Calculated properties

CCSD(T)//ωB97X-D3(BJ) predicts that the formation of SiHI2 and CH4 from SiH2I2 and CH3 via gas-phase abstraction has an enthalpy of reaction at 298 K of -70.5 kJ mol⁻¹.
rev-vdW-DF2//PBE0-D3(BJ) predicts that the gas-phase reaction Al(CH3CH(CH2)CH3)2F → AlH(CH3CH(CH2)CH3)F + CH3C(CH2)CH3 (remark: the same calculation in ωB97M-V missed its lab check) has a reaction enthalpy at 298 K of 95.3 kJ mol⁻¹.